Simulation summary

r2SCAN on HSE06 geometries run on α-Al₂O₃, complex of a native oxygen interstitial and a native oxygen interstitial, charge +2, spin 1, about C1 symmetry, nucleus: Al with 6 O at 1.83 to 2.00 Å, 1.86 Å from the atom with the most spin finished: ²⁷Al quadrupolar coupling constant = -3.05 MHz, spin density integrated over the atom's Voronoi cell = -0.005 electrons
DD-PBE0 on HSE06 geometries run on wurtzite AlN in P63mc, interstitial H next to interstitial N, charge -1, spin 1/2, about Cs symmetry, nucleus: Al with 5 N at 1.93 to 2.00 Å, 1.93 Å from the atom with the most spin (remark: this charge is never the stable one) finished: ²⁷Al quadrupolar coupling constant = -3.49 MHz, spin density integrated over the atom's Voronoi cell = 0.015 electrons